Simulation summary

* trigonal SrGe$_{2}$: r2SCAN+rVV10 bulk modulus B 54 GPa